We ran PBEsol on r²SCAN+rVV10 geometries on a free-standing (101) slab of tetragonal (P42/nmc) HfO$_2$ with 8 cation layers (indexed using lattice constants 3.6 × 3.6 × 5.2 Å, uncoated, variable-cell relaxation in plane, as-cut area basis) (remark: not checked against measurements; the film left that phase as it relaxed, and what it became depends on the search) and found that its slab energy in excess of the bulk crystal divided by the total area of both surfaces is 0.673 J m-2, its energy measured from that of the bulk P21/c monoclinic structure is 252.2 meV per cation and its magnitude of the vacuum-level step across the film is 0.00 eV.